With PET-OMAD-S (machine-learned potential), we obtain for bcc K (6 GPa) a longitudinal sound speed in the polycrystalline material of 3.857 km/s, a transverse wave speed cT in a polycrystalline solid of 1.426 km/s and a Debye temperature (elastic) of 142.5 K. Experimentally, K (Im-3m) at ambient pressure has a longitudinal speed of sound of 2.597 km/s and a Debye temperature of 99 K (calorimetric, average over temperature range). Experimentally, K (bcc, Im-3m) at ambient pressure has a transverse speed of sound of 1230 m/s.

With GGA-PBEsol, we obtain for ordered Sn0.375Ge0.625 (space group P-43m, No. 215) a mass per unit volume of 5.511 g cm⁻³, an average nearest-neighbor distance of 2.554 angstrom, a unit cell dimension a of 6.007 angstrom, an average distance from Ge to its 4 nearest neighbors of 2.583 angstrom and an average distance from Sn to its 4 nearest neighbors of 2.635 angstrom.